First-principles data

| crystal | symmetry | system | theory | density of states within about 0.4 eV of the Fermi level [states/eV per atom] |
|---|---|---|---|---|
| trigonal TiMoGeC3 | P3m1 | +1.6% biaxial strain in the (0001) plane | LAK | 0.168 |